{"compound": "Cd₂Sc₂O₅", "space_group": "P-3m1", "method": "r2SCAN", "density ρ [g/cm3]": 5.57, "E_compound − E_competing phases [meV/atom]": 126, "cohesive energy [eV per atom]": 5.29}
{"compound": "FeB₃O₆", "space_group": "P6₃/mmc", "method": "r2SCAN+U", "ΔEf [eV per atom]": -2.33}
{"compound": "La₂MnRuP₂O₂", "space_group": "P-4m2", "method": "r2SCAN", "remark": "the magnetic order is undecided", "maximum local magnetic moment [Bohr magnetons]": 2.86, "saturation magnetization [T]": 0.18, "abs(P(EF)) [%]": 27, "energy gain of the FM state over the most stable alternative spin configuration [meV per magnetic atom]": 0.0}
{"compound": "MgCuAs (011)", "space_group": "Pnma", "method": "r2SCAN", "E_surf [J m⁻²]": 0.79}
{"compound": "TmPtScO₅", "space_group": "Cm", "method": "r2SCAN", "average volume per atom [Å3/atom]": 12.0}
{"compound": "Ni₃Pd₅Cu₄", "space_group": "P4/mmm", "method": "r2SCAN", "modulus of rigidity [GPa]": 50, "Young's modulus [GPa]": 139}
{"compound": "CoMoSe₄", "space_group": "P-3m1", "method": "r2SCAN+rVV10", "density ρ [g/cm3]": 6.54, "cohesive energy [eV per atom]": 4.13, "density of states at the Fermi energy [per eV per atom]": 0.319}
{"compound": "La3GaP4", "space_group": "P2/m", "method": "r2SCAN+rVV10", "average volume per atom [Å3/atom]": 26.1}